DFT results

FeBiTlO3Br (space group P4/nmm) was studied in r²SCAN+U+rVV10, where its cell volume per atom equals 17.9 Å3/atom.
Fe4Sr3O8Cl2 (space group C2/m) was studied in DFT-r2SCAN, where its cell volume per atom equals 15.6 Å3/atom.